[r2SCAN] corundum (Al₂O₃), complex formed by substitutional Mg on the Al site and substitutional Cl on the O site (Mg_Al–Cl_O), charge 0, atom: Mg with 5 O at 1.87 to 2.21 Å and 1 Cl at 2.29 Å, part of the defect: Mg Bader charge q (ground state) = 1.65 e
[r2SCAN] hexagonal BN, complex formed by a N-on-B antisite and substitutional Mg on the B site (N_B–Mg_B), at the measured lattice, charge -1, atom: Mg with 4 N at 1.89 to 2.24 Å, part of the defect: Mg Bader charge q (ground state) = 1.61 e
[r2SCAN] beta-Ga₂O₃, complex formed by substitutional Mg on the Ga site and substitutional Hf on the Ga site (Mg_Ga–Hf_Ga), charge 0, on the Ga site with 6 O at 1.94 to 2.07 Å, atom: Mg with 6 O at 1.99 to 2.19 Å, part of the defect: Mg Bader charge q (ground state) = 1.69 e
[r2SCAN] Ti2CN (space group I41/amd), Mg migration by the interstitial mechanism, an ordered alloy: QTAIM (Bader) net atomic charge of Mg at the saddle point = 1.59 e, magnetic moment of Mg at the transition state = 0 μB, relaxation volume at the saddle point = 20.8 Å3, shortest Mg-N interatomic distance at the saddle point = 1.81 Å, shortest Mg-C interatomic distance at the saddle point = 1.92 Å, shortest Mg-Ti interatomic distance at the saddle point = 2.08 Å
[r2SCAN] monoclinic ZrO₂ (space group P2₁/c, #14), complex formed by substitutional Mg on the Zr site and substitutional Cl on the O site (Mg_Zr–Cl_O), charge -1, on the O site with 3 Zr at 2.05 to 2.16 Å, atom: Mg with 5 O at 1.95 to 2.24 Å and 1 Cl at 2.32 Å, part of the defect: Mg Bader charge q (ground state) = 1.68 e
[r2SCAN] MoP (space group P-6m2, #187), Mg diffusing by the vacancy mechanism, substitutional on the Mo site, paired with V_Mo (remark: a structure wasn't relaxed in its final electronic state): QTAIM (Bader) net atomic charge of Mg at the saddle point = 1.65 e, magnetic moment of Mg at the transition state = 0 μB, relaxation volume at the saddle point = 9.9 Å3, shortest Mg-P interatomic distance at the saddle point = 2.53 Å, shortest Mg-Mo interatomic distance at the saddle point = 3.12 Å
[r2SCAN] an extra Mg atom in amorphous Cu50Zr50, relaxed from the largest voids, mean over sites (remark: a learned potential made the glass): electrons lost by Mg at the lowest-barrier hop's transition state (Bader analysis) = 1.41 e, volume enclosed by the zero-flux surfaces around Mg at the lowest-barrier hop's saddle point = 6.5 Å3, local magnetic moment of Mg at the transition state of the lowest-barrier jump = 0 μB, nearest-neighbor distance of Mg at the saddle point of the lowest-barrier hop = 2.44 Å
[r2SCAN] RuTi (space group Pm-3m), Mg migration by the vacancy mechanism, on Ti's site, paired with a vacancy of Ti: QTAIM (Bader) net atomic charge of Mg at the saddle point = 1.58 e, magnetic moment of Mg at the transition state = 0 μB, relaxation volume at the saddle point = 0.0 Å3, shortest Mg-Ru interatomic distance at the saddle point = 2.69 Å, shortest Mg-Ti interatomic distance at the saddle point = 3.01 Å
[r2SCAN] HfB₂ (space group P6/mmm, #191), substitutional Mg on the Hf site (Mg_Hf): net Bader charge of magnesium = 1.69 e, magnetic moment on the Mg atom = 0 μB, V_rel = -1.0 Å3, d_min(Mg-B) = 2.50 Å, d_min(Mg-Hf) = 3.12 Å
[r2SCAN] wurtzite AlN (space group P63mc), B on Al's site next to Mg on Al's site, charge -1, atom: Mg with 4 N at 2.01 to 2.07 Å, part of the defect: Mg Bader charge q (ground state) = 1.61 e